Simulation summary

* monoclinic HfO2 (space group P21/c, no. 14), Cr on the Hf site (CrHf), charge-state-specific ground-state geometry: hybrid DFT (HSE06) (remark: the supercell may bias an open shell's anisotropy; not checked against measurements) strain derivative of the defect formation energy, dE_f/dε, for biaxial tension in the (001) plane, q = -1, EF at the VBM 71 meV/%, formation energy change per unit tensile strain under [100] uniaxial stress, q = -1, EF at the valence band maximum -24 meV/%
* α-quartz SiO2 (space group P3221), Se on O's site, in its lowest form at each charge: hybrid DFT (HSE06) (remark: the supercell may bias an open shell's anisotropy; not checked against measurements) strain derivative of the defect formation energy, dE_f/dε, for biaxial tension in the (001) plane, q = +1, EF at the VBM -72 meV/%, strain derivative of the defect formation energy for uniaxial stress along [100] (tensile strain positive), charge state +1, EF at the VBM, minimum over defect orientations -67 meV/%, max. dE_f/dε over orientations (uniaxial stress ∥ [100], tensile ε > 0, q = +1, EF = E_VBM) -17 meV/%
* alpha-Al2O3 (space group R-3c), As on Al's site, in its lowest form at each charge: hybrid DFT (HSE06) (remark: the supercell may bias an open shell's anisotropy; not checked against measurements) strain derivative of the defect formation energy, dE_f/dε, for biaxial tension in the (001) plane, q = -1, EF at the VBM -485 meV/%, formation energy change per unit tensile strain under [100] uniaxial stress, q = -1, EF at the valence band maximum -170 meV/%
* bixbyite In2O3 (space group Ia-3), Ni on In's site, in its lowest form at each charge: hybrid DFT (HSE06) (remark: the supercell may bias an open shell's anisotropy; not checked against measurements) strain derivative of the defect formation energy, dE_f/dε, for biaxial tension in the (001) plane, q = -1, EF at the VBM 52 meV/%, strain derivative of the defect formation energy for uniaxial stress along [110] (tensile strain positive), charge state -1, EF at the VBM, minimum over defect orientations 14 meV/%, max. dE_f/dε over orientations (uniaxial stress ∥ [110], tensile ε > 0, q = -1, EF = E_VBM) 21 meV/%
* β-Ga2O3 (space group C2/m, no. 12), Hg on the Ga site (HgGa), charge-state-specific ground-state geometry: DD-r²SCAN (remark: the supercell may bias an open shell's anisotropy; not checked against measurements) strain derivative of the defect formation energy, dE_f/dε, for biaxial tension in the (001) plane, q = +1, EF at the VBM -150 meV/%, formation energy change per unit tensile strain under [100] uniaxial stress, q = +1, EF at the valence band maximum -17 meV/%
* Si2N2O (space group Cmc21), F on O's site next to a vacancy of N, in its lowest form at each charge: hybrid DFT (HSE06) (remark: the supercell may bias an open shell's anisotropy; not checked against measurements) strain derivative of the defect formation energy, dE_f/dε, for biaxial tension in the (001) plane, q = -1, EF at the VBM -4 meV/%, formation energy change per unit tensile strain under [100] uniaxial stress, q = -1, EF at the valence band maximum 40 meV/%
* β-Si3N4 (space group P63/m), C on N's site next to interstitial O, in its lowest form at each charge: DD-r²SCAN (remark: the supercell may bias an open shell's anisotropy; not checked against measurements) biaxial strain coefficient of the formation energy, (001) plane, tensile strain positive, charge state q = 0 -140 meV/%, rate of change of the formation energy with uniaxial-stress tensile strain along [100], q = 0, lowest value over orientations -85 meV/%, highest slope of formation energy vs. tensile strain among defect orientations, uniaxial stress along [100], charge 0 6 meV/%
* rock-salt MgO, Sc on the Mg site (ScMg), charge-state-specific ground-state geometry: DFT (r2SCAN) (remark: the supercell may bias an open shell's anisotropy; not checked against measurements) min. slope of formation energy vs. (001) biaxial tensile strain across orientational variants of the defect, charge 0 -123 meV/%, largest (most positive or least negative) strain derivative of the formation energy among defect orientations, (001) biaxial tension, q = 0 -77 meV/%, rate of change of the formation energy with uniaxial-stress tensile strain along [110], q = 0, lowest value over orientations -59 meV/%, highest slope of formation energy vs. tensile strain among defect orientations, uniaxial stress along [110], charge 0 -36 meV/%
* ordered Hf0.5Zr0.5O2 (space group Pc, no. 7), H–vacancy defect pair (H(i)–V(O)), ordered alloy, lowest-energy configuration for each charge state: DFT (r2SCAN) (remark: the supercell may bias an open shell's anisotropy; not checked against measurements) strain derivative of the defect formation energy, dE_f/dε, for biaxial tension in the (001) plane, q = -2, EF at the VBM 78 meV/%, formation energy change per unit tensile strain under [100] uniaxial stress, q = -2, EF at the valence band maximum 55 meV/%
* monoclinic ZrO2 (space group P21/c), F on O's site next to N on O's site, in its lowest form at each charge: HSEsol (remark: the pair may not be bound; the supercell may bias an open shell's anisotropy; not checked against measurements) strain derivative of the defect formation energy, dE_f/dε, for biaxial tension in the (001) plane, q = +3, EF at the VBM -19 meV/%, formation energy change per unit tensile strain under [100] uniaxial stress, q = +3, EF at the valence band maximum 58 meV/%
* hexagonal La2O3 (space group P-3m1), N on O's site, in its lowest form at each charge: hybrid DFT (HSE06) (remark: the supercell may bias an open shell's anisotropy; not checked against measurements) biaxial strain coefficient of the formation energy, (001) plane, tensile strain positive, charge state q = 0 -31 meV/%, ∂E_form/∂ε for [100] uniaxial loading with free lateral relaxation, tensile strain positive, charge 0 -5 meV/%
* InGaZnO4 (space group P2/m, no. 10), N–Al defect pair (NO–AlGa), ordered cation arrangement, most stable geometry at each charge q: DD-r²SCAN (remark: the supercell may bias an open shell's anisotropy; not checked against measurements) strain derivative of the defect formation energy, dE_f/dε, for biaxial tension in the (001) plane, q = +2, EF at the VBM 115 meV/%, formation energy change per unit tensile strain under [100] uniaxial stress, q = +2, EF at the valence band maximum -30 meV/%
* quartz-type GeO2, H–vacancy defect pair (H(i)–V(Ge)), charge-state-specific ground-state geometry: DFT (r2SCAN) (remark: the supercell may bias an open shell's anisotropy; not checked against measurements) biaxial strain coefficient of the formation energy, (001) plane, tensile strain positive, charge state q = 0 75 meV/%, rate of change of the formation energy with uniaxial-stress tensile strain along [100], q = 0, lowest value over orientations -19 meV/%, highest slope of formation energy vs. tensile strain among defect orientations, uniaxial stress along [100], charge 0 105 meV/%
* rhombohedral perovskite LaAlO3, Mg on the Al site (MgAl), charge-state-specific ground-state geometry: DD-r²SCAN (remark: rough, as the host's stress is far from linear; the supercell may bias an open shell's anisotropy; not checked against measurements) biaxial strain coefficient of the formation energy, (001) plane, tensile strain positive, charge state q = 0 -209 meV/%, rate of change of the formation energy with uniaxial-stress tensile strain along [100], q = 0, lowest value over orientations -51 meV/%, highest slope of formation energy vs. tensile strain among defect orientations, uniaxial stress along [100], charge 0 -48 meV/%
* zircon-type ZrSiO4, oxygen divacancy (VO–VO), charge-state-specific ground-state geometry: DFT (r2SCAN) (remark: the supercell may bias an open shell's anisotropy; not checked against measurements) strain derivative of the defect formation energy, dE_f/dε, for biaxial tension in the (001) plane, q = +1, EF at the VBM -16 meV/%, strain derivative of the defect formation energy for uniaxial stress along [100] (tensile strain positive), charge state +1, EF at the VBM, minimum over defect orientations -33 meV/%, max. dE_f/dε over orientations (uniaxial stress ∥ [100], tensile ε > 0, q = +1, EF = E_VBM) 17 meV/%
* diamond-cubic Ge (space group Fd-3m), N on Ge's site next to interstitial H, in its lowest form at each charge: DD-r²SCAN (remark: unreliable, as a carrier is only weakly bound) strain derivative of the defect formation energy, dE_f/dε, for biaxial tension in the (001) plane, q = -1, EF at the VBM 31 meV/%, strain derivative of the defect formation energy for uniaxial stress along [110] (tensile strain positive), charge state -1, EF at the VBM, minimum over defect orientations -21 meV/%, max. dE_f/dε over orientations (uniaxial stress ∥ [110], tensile ε > 0, q = -1, EF = E_VBM) 52 meV/%
* rutile SnO2 (space group P42/mnm), N on O's site next to a vacancy of O, in its lowest form at each charge: DFT (r2SCAN) (remark: the supercell may bias an open shell's anisotropy; not checked against measurements) strain derivative of the defect formation energy, dE_f/dε, for biaxial tension in the (001) plane, q = +2, EF at the VBM 1 meV/%, formation energy change per unit tensile strain under [100] uniaxial stress, q = +2, EF at the valence band maximum 0 meV/%
* zircon-type HfSiO4, Mn on the Hf site (MnHf), charge-state-specific ground-state geometry: hybrid DFT (HSE06) (remark: the supercell may bias an open shell's anisotropy; not checked against measurements) strain derivative of the defect formation energy, dE_f/dε, for biaxial tension in the (001) plane, q = -2, EF at the VBM -74 meV/%, formation energy change per unit tensile strain under [100] uniaxial stress, q = -2, EF at the valence band maximum -35 meV/%